Computed values

Crystal, Case, Theory, Remark, Result
clean W(110), "reaction MoO2Cl2 → MoOCl2* + O* at a full inhibitor layer of butanethiol (bound by BuSH → C4H9S* + ½ H2; 6.1 per nm²), less one molecule per cell,, 1.48 nm² cell", r²SCAN+rVV10, the reference layer relaxed to a lower form, Mo–O distance between the reacting atoms in the transition state 2.62 Å; Mo–W distance between the reacting atoms in the transition state 3.28 Å; O–W distance between the reacting atoms in the transition state 2.02 Å
amorphous Al2O3 with 7.2 OH per nm², "reaction [C8H18O3P]* + Mo(CO)6 → [C8H18O3P]Mo(CO)5* + CO at a full inhibitor layer of octylphosphonic acid (bound by OctPO3H2 → OctPO3H2*; 4.5 per nm²), less one molecule per cell,, 1.11 nm² cell", r²SCAN+rVV10, one patch of a glass that a learned potential made; the reference layer relaxed to a lower form; the slab has a lower form, Mo–O distance between the reacting atoms in the transition state 2.85 Å; Mo–C distance between the reacting atoms in the transition state 2.80 Å
amorphous WO3 with 4.1 OH per nm² (a model of tungsten's native oxide), "reaction [C2H5O]* + MoCl5 → Cl* + [C2H5O]MoCl4 at a full inhibitor layer of ethanol (bound by EtOH + OH* → C2H5O* + H2O; 3.4 per nm²), less one molecule per cell,, 1.46 nm² cell", r²SCAN+rVV10, an unconfirmed saddle; one patch of a glass that a learned potential made, Mo–O distance between the reacting atoms in the transition state 2.52 Å; Cl–W distance between the reacting atoms in the transition state 3.28 Å; Mo–Cl distance between the reacting atoms in the transition state 2.34 Å; O–W distance between the reacting atoms in the transition state 1.99 Å